Calculated properties

bare Cu(111) surface, reaction Ru(tmm)(CO)3 → Ru(CO)3* + tmm* (Ru(tmm)(CO)3 = tricarbonyl(trimethylenemethane)ruthenium) at a full inhibitor layer of p-toluidine (bound by toluidine → C7H8N* + ½ H2; 4.0 per nm²), less one molecule per cell,, lateral cell area: 1.48 nm²
functional: r²SCAN+rVV10
remark: not checked against measurements; the inhibitors move aside, over an unknown barrier
energy change of reaction from isolated reactants to adsorbed products: -0.39 eV

α-cristobalite SiO2(101) surface with 4.9 Si-H groups per nm², reaction Si-H* + RuCp2 → Si-Ru(C5H5)* + CpH (RuCp2 = bis(cyclopentadienyl)ruthenium), lateral cell area: 1.63 nm²
functional: rev-vdW-DF2//r²SCAN+rVV10
remark: not checked against measurements
energy change of reaction from isolated reactants to adsorbed products: 1.73 eV
energy of the separated products relative to the separated reactants: 2.39 eV
by-product desorption energy: 0.66 eV

amorphous HfO2 with 6.7 OH per nm², reaction O-H* + Y(MeCp)3 → O-Y(MeCp)2* + MeCpH (Y(MeCp)3 = tris(methylcyclopentadienyl)yttrium) at a full inhibitor layer of butanethiol (bound by BuSH + OH* → C4H9S* + H2O; 3.3 per nm²), less one molecule per cell,, 1.19 nm² cell
functional: r²SCAN+rVV10
remark: not checked against measurements; one patch of a glass that a learned potential made
energy change of reaction from isolated reactants to adsorbed products: -1.17 eV

amorphous MoO3 with 4.1 OH per nm² (a model of molybdenum's native oxide), reaction Ru(tmm)(CO)3 → Ru(tmm)(CO)2* + CO (Ru(tmm)(CO)3 = tricarbonyl(trimethylenemethane)ruthenium) at a full inhibitor layer of butylphosphonic acid (bound by BuPO3H2 + OH* → PC4H10O3* + H2O; 3.4 per nm²), 1.46 nm² cell
functional: optB88-vdW//r²SCAN+rVV10
remark: not checked against measurements; a structure isn't fully relaxed; one patch of a glass that a learned potential made
energy of the separated products relative to the separated reactants: 1.17 eV